Crystal  Symmetry  Functional  Mixing enthalpy with respect to C2/m CsCuAs and C2/m CsNiAs [meV per atom]
NiCuCs2As2  P1, no. 1  PET-OMat-S (machine-learned potential)  13.52